formula & symmetry & method & ΔE$_f$ [eV per atom] \\
\hline
GaBi intermetallic & No. 194 & DFT (PBEsol) & 0.11 \\